- Ba2Te2SeS [P1], +1.2% biaxial strain in the (001) plane: PBEsol (remark: without LO-TO splitting) highest-frequency Γ mode without LO–TO splitting 215 1/cm
- LaAuIn5 [P4/mmm]: HISS+SOC calculated electronic band gap 0.00 eV
- InGaTe3 [Cmc2_1], ε_[100] = +3%, uniaxial: r2SCAN+D3(BJ) (remark: without LO-TO splitting) highest-frequency Γ mode without LO–TO splitting 231 1/cm
- Ta3NbAsN3 [Cm]: optB88-vdW (remark: doubtful: it includes the strain energy of another functional's geometry) E_f -0.98 eV atom⁻¹
- RuRh2Pt [I-4m2]: r2SCAN+SOC E_f 0.00 eV atom⁻¹
- Rb2PdS2 [Immm], +1% uniaxial strain along [100]: PBEsol (remark: without LO-TO splitting) highest-frequency Γ mode without LO–TO splitting 317 1/cm
- LiLa2C3O9F [P-6m2]: r2SCAN static dielectric constant ε_0 21.4
- GaGeSbSe4 [R3m], on the lattice of ScGeSbSe4: rVV10 density of states N(E) averaged over approximately E_F ± 0.2 eV 0.178 states/eV per atom
- MgHgS2 [I4_1/amd]: BEEF-vdW average volume per atom 20.6 Å^3/atom
- BaZn4Si3 [P4/mmm]: PBEsol density of states N(E) averaged over approximately E_F ± 0.2 eV 0.227 states/eV per atom, isotropic shear modulus μ (Hill approximation) 45.11 GPa, aggregate Young's modulus Y (VRH) 112.8 GPa, elastic stiffness constant C11 123.9 GPa, elastic stiffness constant C12 47.83 GPa, elastic stiffness constant C13 49.61 GPa
- Mg2BiN [R-3m]: PBEsol average volume per atom 17.5 Å^3/atom
- Zr2SnPtS8 [P3m1]: r2SCAN+D3(BJ) lowest zone-centre optic mode frequency (negative when imaginary) 20.05 1/cm
- NbIrNiZn [I-4m2]: HSE06 average volume per atom 13.9 Å^3/atom
- Mg3Mn2HgS6 [P3m1]: r2SCAN (remark: not the ground state) E_f -1.23 eV atom⁻¹
- LiRuF6 [P312], ε_biax = +1% in the (11-20) plane: LMBJ largest single-site spin moment (m_max) 2.376 μ_B
- SrMgBiH [P4/nmm]: HSE06 E_f -0.69 eV atom⁻¹
- WC-type NbN [P-6m2], applied [11-20]–[0001] shear of +3.6%: LDA lowest zone-centre optic mode frequency (negative when imaginary) 495.2 1/cm
- HfRhPdCu [Pmmm]: vdW-DF3-opt1 density of states N(E) averaged over approximately E_F ± 0.2 eV 0.222 states/eV per atom, average Fermi velocity 3.423 10⁵ m/s
- MgZnO2 [I4_1/amd]: r2SCAN cell length a 4.228 angstrom, c-axis lattice parameter 8.517 angstrom, calculated density 5.309 g/cm3, average nearest-neighbor distance ⟨d_NN⟩ 2.096 angstrom
- ScNbO4 [C2/m]: r2SCAN (remark: without LO-TO splitting) highest-frequency Γ mode without LO–TO splitting 869 1/cm
- CoNiZn2 [P4/mmm]: HISS calculated electronic band gap 0.00 eV
- CsMgH2F [P4/mmm]: HSE06 calculated electronic band gap 3.25 eV
- Sr2CaMoO6 [C2/m]: PBEsol E_f -2.77 eV atom⁻¹
- InBPSb [Pmm2]: PET-OMAD-S (machine-learned potential) E_f 0.05 eV atom⁻¹
- SrCaRuH6 [F-43m]: WC (remark: doubtful) direction-averaged hole mass m_h (harmonic mean) 8.731 m_0
- CuNi2Si [P4/mmm]: optB86b-vdW calculated electronic band gap 0.00 eV
- Sc3Ni2Zn [P4/mmm]: PET-OMat-S (machine-learned potential) isotropic shear modulus μ (Hill approximation) 40.29 GPa, aggregate Young's modulus Y (VRH) 105.4 GPa, elastic stiffness constant C11 137.9 GPa, elastic stiffness constant C12 70.72 GPa, elastic stiffness constant C13 71.79 GPa, elastic stiffness constant C33 120.1 GPa
- B3AlAsSb3 [P3m1]: mBEEF average volume per atom 19.3 Å^3/atom
- Ag2CdGeTe2Se2 [C2], ε_biax = +1.5% in the (100) plane: evGW0@r2SCAN calculated E_g^dir 0.519 eV
- Mn2Fe4Al5Sn [Imm2]: PBEsol net spin moment 0.82 μ_B/atom
- Ta3Rh5 [Cmmm]: PBEsol Debye temperature from elastic constants 357.0 K
- V2ZnCu [P4mm]: r2SCAN density of states N(E) averaged over approximately E_F ± 0.2 eV 0.907 states/eV per atom, average Fermi velocity 3.490 10⁵ m/s, direction-averaged Drude plasma frequency 5.074 eV, Drude ħω_p (ab-plane component) 5.844 eV, Drude ħω_p (c-axis component) 2.990 eV, (ρλ)_avg over directions 7.657 10⁻¹⁶ Ω m²